First-principles data

- tetragonal CsBa2SnS4Cl (I4/mcm): r2SCAN and r2SCAN+rVV10 high-frequency dielectric constant 4.28, ionic part of the relative permittivity 5.60, index of refraction (n) 2.07, birefringence Δn 0.137, reflectance R (hν < E_g) 0.121, electronic polarisability 33.6 Å³ per formula unit